Calculated properties

* RbOCN (rubidium cyanate) [Ima2]: r2SCANh enthalpy of formation -1.1 eV per atom
* Nb4SbSi2Ti [C2/m]: r2SCAN enthalpy of formation -0.7 eV per atom
* BLi2Ni2 [Pbam]: r2SCAN enthalpy of formation -0.2 eV per atom
* ordered Ba0.75Sr0.25O2 [C2/m]: r2SCAN+rVV10 enthalpy of formation -2.2 eV per atom
* normal spinel magnesium aluminate: r2SCAN+rVV10 enthalpy of formation -3.3 eV per atom; vs measured: formation enthalpy = -2299.1 kJ/mol (298.15 K, oxide melt solution calorimetry)
* Bi4K5RhS8Se2 [R-3m]: r2SCAN+rVV10 enthalpy of formation -0.9 eV per atom
* Au3MnSn4 [P3m1]: r2SCAN enthalpy of formation -0.1 eV per atom
* B4MnW2 [Immm]: r2SCAN enthalpy of formation -0.3 eV per atom
* Ir3P3Pt5 [R3m]: r2SCAN enthalpy of formation -0.3 eV per atom
* Ga3O4F [C2/m]: rev-vdW-DF2 enthalpy of formation -2.1 eV per atom
* AgBHg2S4 [Pmn2_1]: r2SCAN enthalpy of formation -0.3 eV per atom
* Ca2Mo3O8 [R-3m]: HSE06 enthalpy of formation -2.4 eV per atom
* Ga9As8N [P1]: HSE06 enthalpy of formation -0.4 eV per atom
* CsDySe3Sr [P2_1/c]: r2SCAN enthalpy of formation -2.1 eV per atom
* Hf3AlN [Cmcm]: r2SCAN enthalpy of formation -1.1 eV per atom
* Ce8O20Pt2Zr [C2/m]: r2SCAN+U enthalpy of formation -3.3 eV per atom